SiCl3CH2CHCH2 adsorbate on PtSi(011) with Si termination, indexed with axes b < a < c was studied in rev-vdW-DF2, where its ΔZPE of adsorption equals 0.04 eV, its q_Bader(ads) equals -1.15 e, its work function change upon adsorption at one adsorbate per 1.58 nm² equals -0.04 eV and its highest unscaled harmonic adsorbate frequency ω_max equals 2988 1/cm.

LaSi2 (I41/amd) (0.2 at.% excess Si) was studied in r2SCAN + transition-state theory with r2SCAN vibrations (remark: this method missed its lab check on diffusion in compounds; leaves out a mechanism that could be faster; a lower path may exist), where its activation energy for net-transport (non-tracer) diffusion of whole formula units along the c axis at 300 °C equals 2.97 eV, its common logarithm of the c-axis net-transport diffusivity (not the tracer value) of whole formula units in cm²/s at 100 °C equals -41.2, its common logarithm of the c-axis net-transport diffusivity (not the tracer value) of whole formula units in cm²/s at 300 °C equals -27.2, its common logarithm of the c-axis net-transport diffusivity (not the tracer value) of whole formula units in cm²/s at 400 °C equals -23.3, its frequency factor D_0 for net mass transport of complete formula units along [001], not tracer diffusion equals 0.09 cm²/s and its ΔV* of the net-transport diffusivity of whole formula units (not tracer), along c equals 1.51 atomic volumes.

Within scalar-relativistic r2SCAN, a single gas-phase pair of neutral H and He atoms (lowest electronic state found, spin-unrestricted) is found to have a spin-squared expectation value ⟨S²⟩ at 0.25 Å of 0.75, a spin-squared expectation value ⟨S²⟩ at 0.3 Å of 0.75, a spin-squared expectation value ⟨S²⟩ at 0.35 Å of 0.75, a spin-squared expectation value ⟨S²⟩ at 0.4 Å of 0.75, a spin-squared expectation value ⟨S²⟩ at 0.45 Å of 0.75 and a spin-squared expectation value ⟨S²⟩ at 0.5 Å of 0.75.

Within ωB97M-V//ωB97X-D3(BJ), the reactant complex of the gas-phase abstraction Ir(EtCp)(cod) + OH → Ir(cyclo[CH2CH2CHCHCH2CHCHCH])(EtCp) + H2O (doublet; cod: 1,5-cyclooctadiene) (remark: not checked against measurements) is found to have a H(298 K) − ΣH(free reactants, 298 K) of -55.8 kJ mol⁻¹.

Within LAK on r2SCAN geometries, an O atom (bonded to 2 In and 1 Ga; 3.95 Å from the defect) at interstitial H (charge +1; as a hydroxyl; nearest metals In at 2.4 Å, In at 2.6 Å, Ga at 2.7 Å, In at 3.1 Å and In at 3.3 Å) in amorphous In-Ga-Zn oxide (In:Ga:Zn = 2:2:1) (remark: such values missed their lab check; a learned potential made the glass; includes a lasting rearrangement of the glass) is found to have a ¹⁷O quadrupole coupling constant (C_Q) of 4.89 MHz.

Within transition-state theory on optB88-vdW//r2SCAN+rVV10, the reaction [C2H3O2]* + TiCl4 → Cl* + [C2H3O2]TiCl3* at a full inhibitor layer of acetic acid (bound by AcOH → C2H3O2* + ½ H2; 5.6 per nm²) on clean TiN(100) (1.78 nm² cell, gas at 10 Pa) (remark: not checked against measurements; an unconfirmed saddle; with estimated vibrations) is found to have a log10 of the back-reaction rate constant in s⁻¹ at 250 °C of 11.4.

an M-phase (P21/c) ZrO2 (-111) film with 6 layers of metal ions and vacuum on both sides (bare, doped with 2 Gd for Zr and 1 O vacancy per 44 Å² cell, dopants in the middle layers) was studied in one-shot HSE06 on r2SCAN+rVV10 orbitals and geometries (remark: not checked against measurements), where its E_sol vs. Gd2O3 (bixbyite, consumed) and ZrO2 (monoclinic, released) equals 0.678 eV per Gd.

Within transition-state theory on r2SCAN+rVV10, H2 adsorbed on amorphous Si3N4 slab with NH2 and NH densities of 4.3 and 4.3 nm⁻² bearing the N-MoF5* species left when MoF6 reacts with N-H* and gives off HF (1.16 nm² cell, gas at 10 Pa) (remark: not checked against measurements; one patch of a glass that a learned potential made; the precursor's own reaction is doubtful; the slab has a lower form) is found to have a log10 of the fractional coverage of physisorbed or chemisorbed intact molecules in equilibrium with the gas at 250 °C, not counting reactions of -7.4.

Within RPBE ΔSCF on r2SCAN+rVV10 geometries, a Mg atom (bonded to 3 C, and to Co and Si of the surface) of intact adsorbed MgCp2 on clean CoSi2(111) surface with Si–Co–Si trilayer termination (coverage 0.91 per nm²) (remark: its lab check passed, but had no case like this; partly dissociated, with a bond stretched by over 18%; its calibration, in a metal, may not carry over) is found to have an E_B(Mg 2p3/2) (E_F = 0, calibrated to one experimental line) of 50.51 eV.

Within rev-vdW-DF2, Mo–ligand bond scission in Mo(N(CH3)2)* forming Mo* and N(CH3)2* on Mo3Si(110) with Si termination (remark: this method puts whole depositions too far uphill) is found to have a ΔE of reaction with adsorbates at infinite separation of 0.46 eV.

Within a collision-limit estimate on PBE0-D3(BJ), the gas-phase reaction Ti(NMe2)3(SH) → Ti(NMe2)3 + SH (remark: not checked against measurements) is found to have a common logarithm of an upper bound on the high-pressure-limit rate constant in s⁻¹ at 200 °C of -21.3, a common logarithm of an upper bound on the high-pressure-limit rate constant in s⁻¹ at 300 °C of -14.6 and a common logarithm of an upper bound on the high-pressure-limit rate constant in s⁻¹ at 400 °C of -9.9.

Within optB88-vdW//rev-vdW-DF2, the dissociation of adsorbed CCOH into adsorbed CCO and H on Cu(111) (remark: the same calculation in rev-vdW-DF2 missed its lab check) is found to have an activation energy (E_a) relative to the adsorbed reactant state of 0.59 eV.